PET-MAD-S 1.6+D3(BJ) (machine-learned potential) run on RbNaMg2P2 in P4mm, no. 99 finished: lowest optical phonon frequency at Γ (imaginary shown as negative) = 92.03 cm⁻¹